ordered InSb<sub>0.75</sub>P<sub>0.25</sub> in P-43m by HSE06 (remark: doubtful: it includes the strain energy of another functional's geometry) → excess enthalpy over a mechanical mixture of F-43m InP and F-43m InSb 39.07 meV per atom